the reaction AlH2(acac)* → AlH2* + acac* on Ru(0001), acac: acetylacetonate | harmonic transition-state theory on optB88-vdW//rev-vdW-DF2 (remark: the same calculation in rev-vdW-DF2 missed its lab check on barriers) | log10 of the forward rate constant in s⁻¹ (200 °C): -6.7 | log10 of the forward rate constant in s⁻¹ (300 °C): -3.4 | log10 of the forward rate constant in s⁻¹ (400 °C): -1.1 | log10 of the backward rate constant in s⁻¹ (300 °C, per site at unit coverages): 7.5 | log10 of the reaction probability per collision from the gas (300 °C): 0.0
bare TiN(100), MoF6 adsorbed on a full inhibitor layer of 3-hexyne (bound by hexyne → C6H9* + ½ H2; 2.8 per nm²), 1.78 nm² cell | optB88-vdW//r2SCAN+rVV10 (remark: not checked against measurements; its electronic state is in doubt) | molecular adsorption energy (negative if bound): -3.24 eV
O vacancy–F complex near the amorphous Al2O3/bixbyite In2O3(001) interface, 2.4 Å inside the bixbyite In2O3 layer, measured from interface 1 | HISS (remark: one site in one model; not checked against measurements) | binding energy (positive if bound) relative to a free F atom (charge +1 before and after): 6.12 eV | binding energy (positive if bound) relative to a free F atom (Fermi level at the VBM of bixbyite In2O3): 2.58 eV | binding energy (positive if bound) relative to a free F atom (Fermi level at mid-gap of bixbyite In2O3): 4.36 eV | binding energy (positive if bound) relative to a free F atom (Fermi level at the CBM of bixbyite In2O3): 5.93 eV
model SiOCH: methylated a-SiO2, 2.8 Si-CH3 nm⁻², 1.4 OH nm⁻², TiBr4 adsorbed, simulation cell cross-section 1.45 nm² | optB88-vdW//r2SCAN+rVV10 (remark: not checked against measurements; one patch of a glass that a learned potential made; the slab may have a lower form) | molecular adsorption energy (negative if bound): -0.64 eV
gas-phase reaction WF5Cl → WF4Cl + F | CCSD(T)//PBE0-D3(BJ) | bond dissociation enthalpy at 298 K: 449.8 kJ/mol
reaction Ni(dmap)* + O* → Ni(CH3N(CH2)CH2CH(CH3)O)* + OH* on Ni(111), dmap: 1-dimethylamino-2-propoxide | optB88-vdW//rev-vdW-DF2 (remark: the same calculation in rev-vdW-DF2 missed its lab check) | activation barrier from the separately adsorbed reactants: 1.59 eV
amorphous oxide with a metal composition of In:Ga:Zn = 1:3:2, Zn atom (bonded to 4 O at 1.92 to 2.06 Å), pristine, quenched model 4 | r2SCAN with semicore states (remark: such values missed their lab check; a learned potential made the glass) | quadrupole coupling C_Q of ⁶⁷Zn: 11.4 MHz
SiIOC(CH3)(CHC(CH3)(O)) on the Si-terminated CoSi2(111) surface | optB88-vdW//rev-vdW-DF2 (remark: the same calculation in rev-vdW-DF2 missed its lab check) | formation energy (against CH4(g), H2O(g), SiH4(g), HI(g) and H2(g)): 2.33 eV
HfZrO4 in P-1, Ti on Hf's site, an ordered alloy | r2SCAN with HSE06 band edges (remark: less sure for a partly filled d or f shell; the host's gap may be too narrow; this method missed its lab check) | transition level above valence band (0/-1): 3.99 eV | transition level below conduction band (0/-1): 1.39 eV | transition level above valence band (-1/-2): 4.93 eV | transition level below conduction band (-1/-2): 0.45 eV
low-density a-InGaZnO4 model with ρ = 5.53 g·cm⁻³, In atom (with a share of the trapped electrons; neighbours O at 2.12, 2.18, 2.25 and 2.41 Å; nearest metal In at 2.84 Å; 1.97 Å from the defect) at an O vacancy holding one H (charge -1; as H on metal; the missing O was bonded to 4 In; nearest metals In at 1.9 Å, In at 2.0 Å, In at 2.5 Å, In at 2.7 Å and Ga at 3.6 Å) | r2SCAN meta-GGA (remark: such values missed their lab check, which had only other elements; a learned potential made the glass; metals trap two of the electrons, and in HSE06 such forms are almost never as stable as charge +1; includes a lasting rearrangement of the glass) | quadrupole coupling C_Q of ¹¹⁵In: -262 MHz | field-gradient asymmetry η: 0.88
nitrogen-on-oxygen substitutional defect in amorphous indium-gallium-zinc oxide (In:Ga:Zn molar ratio of 1:4:1), O site originally coordinated by Ga (1.82 Å), Zn (1.96 Å) and In (2.08 Å) | HSE06 hybrid DFT (remark: a learned potential made the glass; not checked against measurements, and a related check on crystals missed; a single hole may be bound too weakly; one site in one model) | transition level below conduction band (+1/0): 1.47 eV | transition level below conduction band (0/-1): 0.53 eV | transition level above valence band (+1/0): 1.29 eV | transition level above valence band (0/-1): 2.23 eV
the gas-phase ion-pair formation e⁻ + GaHMeCl → GaHCl⁺ + CH3⁻ + e⁻ | ωB97M-V//ωB97X-D3(BJ) (remark: not checked against measurements) | thermochemical threshold energy at 0 K: 10.65 eV
heavily doped InGaZnO4 (R3m) in which 3.1×10²¹ tungsten atoms per cm³ replace 25% of the indium atoms, crystalline, separate Ga and Zn layers, periodic dopants (q = 0), undoped r2SCAN cell, w/o SOC | HSE06 on r2SCAN geometries (remark: not checked against measurements; dopant states pin the Fermi level, so the carrier count is an estimate) | Fermi level above the conduction band edge (undoped host with as many electrons in rigid bands): 0.218 eV | density of states at the Fermi level (undoped host with as many electrons in rigid bands): 4.5e+20 per eV per cm³
lone tin atom on a free-standing one-layer 1H-NbS2 membrane with one missing S atom in the top face, binding site reached from above, in-plane periodic sheet, 47 atoms per cell excluding the adatom | rev-vdW-DF2 | work function (on the atom's side): 5.83 eV
gaseous TeF3⁺, cation of: tellurium trifluoride | ωB97M-V//ωB97X-D3(BJ) | ground-state spin multiplicity: 1
O occupying an interstitial site at the CsCl-type NiAl Σ5 (210)/[001] symmetric tilt grain boundary, 5.45 solutes per nm² of boundary | r2SCAN meta-GGA (remark: the solute changed the boundary's structure) | shortest O-Al distance: 1.83 Å | shortest O-Ni distance: 1.99 Å | Bader charge of the O solute: -1.74 e | expansion normal to the boundary, relative to the clean one: 0.41 Å